DFT results

Mg3Au2In3Ge [Cm] was studied in r2SCAN (remark: doubtful: it includes the strain energy of another functional's geometry), where its ΔH_mix relative to Mg3Au2Ge4 (C2/m) and Mg3Au2In4 (C2/m) equals 7.296 meV atom⁻¹.
Within MACE-MPA-0 (machine-learned potential), Mg3Au2In2Ge2 [Cm, No. 8] (remark: doubtful: the cell and its end members may not have kept one structure) is found to have a ΔH_mix relative to Mg3Au2Ge4 (C2/m) and Mg3Au2In4 (C2/m) of 10.05 meV atom⁻¹.
Within r2SCAN, Mg3Au2InGe3 [Cm, No. 8] (remark: doubtful: it includes the strain energy of another functional's geometry) is found to have a ΔH_mix relative to Mg3Au2Ge4 (C2/m) and Mg3Au2In4 (C2/m) of -12.97 meV atom⁻¹.